Calculated properties

According to DFT (r2SCAN), a native O interstitial neighboring a Hf substitutional on La in A-type lanthanum oxide (most favourable atomic arrangement for each defect charge) (remark: not checked against measurements) has a lowest diagonal component of the elastic dipole tensor in its principal axes, for charge state -1 and a Fermi level at the valence band edge (positive if it swells the crystal) of 1.4 eV, an intermediate principal double-force moment of the defect (elastic dipole, positive = expansive), charge -1, Fermi level at the top of the valence band of 1.4 eV and a largest elastic dipole eigenvalue at charge -1, Fermi energy at the valence-band maximum (positive if the lattice expands) of 7.0 eV.